Simulation summary

* Pd₄Cu₅ (space group C2/m), cell parameters taken from Pd₄Ag₅: DFT (PBEsol) calculated bandgap 0.0 eV
* ScSiNO2 (space group Imma): r2SCAN meta-GGA mean atomic volume 9 Å3/atom